Computed values

| Crystal | Space group | System | Functional | Result |
|---|---|---|---|---|
| orthorhombic TiMgGeO₅ | Amm2 | +3% biaxial strain parallel to (100) | PBEsol | ΔE vs. the undeformed cell 20.48 meV atom⁻¹; average in-plane stress (tensile positive) 9.439 GPa |
| tetragonal Ti₃PbSr₂O₉ | P4/mmm | -0.5% biaxial strain parallel to (001) | r2SCAN | unit-cell edge length a 3.902 Å; lattice parameter c 11.81 Å; density ρ 6.187 g/cm^3; average nearest-neighbor distance ⟨dNN⟩ 2.114 Å; minimum distance from Ti to its nearest neighbors 1.951 Å; maximum first-shell bond length around titanium 1.987 Å |